As measured, PrSF (P4/nmm) has an optical gap of 2.6 eV (tetragonal, PbFCl type, diffuse reflectance). With MVS, we obtain for tetragonal PrSF (P4/nmm, #129) a calculated widest gap near the Fermi level of 0.898 eV and a calculated gap between filled and empty levels of 0.898 eV.

When undoped AlN (wurtzite, P63mc) is measured, the band gap is 6.2 eV (298 K). Calculations on Al-site Au in AlN (sublattice concentration 1/36) with HSE06 yield a calculated widest gap near the Fermi level of 2.912 eV, a calculated gap between filled and empty levels of 0.000 eV, a net spin moment of the cell of 2 μB and a largest spin moment on one atom of 0.548 μB.

With DSH, we obtain for neutral Se on the S site (site 2 of 3) in monoclinic ordered W0.5Mo0.5S1.5Se0.5 (Cm, #8) (36-atom supercell) a calculated widest gap near the Fermi level of 1.398 eV and a calculated gap between filled and empty levels of 1.398 eV.

With DD-PBE0, we obtain for Ag-site Cd in triclinic Cs2AgNbS4 (P-1, #2) (sublattice concentration 1/4) a calculated widest gap near the Fermi level of 1.961 eV, a net spin moment of the cell of 1 μB and a largest spin moment on one atom of 0.682 μB.